Calculations on Al₄RhNi₃ (space group P4/mmm) with DFT (r2SCAN) yield a pressure coefficient dω/dp of the highest optical phonon of 3.3 cm-1/GPa, a mode Grüneisen parameter γ(ω_max) of 1.54, a smallest Gruneisen parameter of phonon modes at 50 cm-1 and above of 1.54 and a bulk modulus of elasticity of 185 GPa. With DFT (r2SCAN), we obtain for indium orthovanadate (InVO₄) (space group Pnc2) a maximum phonon frequency of 883 cm^-1, an average phonon frequency ⟨ω⟩ of 387 cm^-1, an equivalent Debye temperature for the first phonon frequency moment of 743 K, a largest phonon band gap of 16 cm^-1, a zero-point energy of 72.0 meV atom⁻¹ and a specific heat c_v at 298 K of 0.480 J g⁻¹ K⁻¹. With r²SCAN + spin-orbit coupling, we obtain for holes in tin(II) oxide carbodiimide (Sn₂O(CN₂)) (space group Pccn) a thermopower at 900 K for a doping level of 1e+18 cm⁻³ of 588 uV/K, a thermopower at 900 K for a doping level of 1e+19 cm⁻³ of 391 uV/K, a thermopower at 900 K for a doping level of 1e+20 cm⁻³ of 202 uV/K and a thermopower at 900 K for a doping level of 1e+21 cm⁻³ of 70 uV/K. Calculations on HgCu₂GeTe₂S₂ (space group Fmm2) with r²SCAN + spin-orbit coupling (remark: The undoped crystal's own electrons and holes change the coefficient by 10 μV/K or more up to 10²⁰ per cm³ at 300 K, up to 10²⁰ at 600 K and up to 10²¹ at 900 K, and the second set's often at heavier doping and lower temperature too. Those values, of which some even have their sign reversed, hang on the overlap, and on giving electrons and holes the same relaxation time. r2SCAN can close a real gap. HSE06 gives these bands a gap of 0.40 eV) yield a σ_c/τ (undoped, 300 K) of 1.4 ×10¹⁸ per Ω m s, a σ_c/τ (undoped, 600 K) of 2.8 ×10¹⁸ per Ω m s and a σ_c/τ (undoped, 900 K) of 5.0 ×10¹⁸ per Ω m s.